Computed values

Task: estimate the revPBE result for CsCl-type AuMg (+3.6% uniaxial strain along [001]).
Answer: calculated band gap 0.0 eV